With r2SCAN meta-GGA, we obtain for Na2Li2TaO4 (C2/m) a density of 4.806 g/cc, a mean NN distance of 2.072 angstrom, a lattice parameter a of 11.14 angstrom, a b of 3.053 angstrom, a unit-cell edge length c of 7.761 angstrom and a lattice parameter β (conventional cell) of 127.1 °. With MEAM (force field), we obtain for Pt5Cu (P-62m) (applied [0001]–[1-100] shear of +1.8%) an energy difference ΔE with respect to the unstrained lattice of 0.806 meV atom⁻¹ and a tangential stress of 0.966 GPa. Calculations on zinc blende cadmium(II) sulfide (ε_[110] = +1%, uniaxial) with mTASK yield a harmonic average of the effective mass of holes over crystal directions of 0.446 m_0. Experiment gives unstrained CdS (wurtzite, zincblende) a hole mass of 0.8 m_e (300 K). Calculations on sudburyite (palladium monoantimonide) with HSE06 hybrid DFT yield a computed band gap of 0.0 eV. As measured, PdSb (P63/mmc) has a band gap of 0 eV (B8_1, a metal, no gap). With MACE-MPA-0 (machine-learned potential), we obtain for HfMnSb (P4/nmm) (remark: without LO-TO splitting) a maximum zone-center phonon frequency (no LO-TO splitting) of 211 cm-1. With DFT (PBEsol), we obtain for Sr3V2Se7 (I4/mmm) a V/N of 24 Å^3/atom. Calculations on C6H3Cl3 (C2/c) (1 GPa) with r2SCAN+D3(BJ) yield a V/N of 13 Å^3/atom. With PET-OMat-S (machine-learned potential), we obtain for CsTcF6 (R-3m) (-1.5% biaxial strain in the (0001) plane) a V/N of 20 Å^3/atom.